r2SCAN+rVV10 gives RuO4 adsorbed on a full inhibitor layer of ethanol (bound by EtOH → C2H5O* + ½ H2; 4.7 per nm²) on clean Cu(111) surface (1.48 nm² cell) (remark: the inhibitors move aside, over an unknown barrier) a minimum interatomic distance between O of the adsorbed molecule and Cu of the substrate surface of 1.95 Å, a height of the precursor Ru atom above the topmost heavy atom of the undisturbed layer of -0.8 Å and a net Bader charge on the adsorbed molecule of -2.06 e.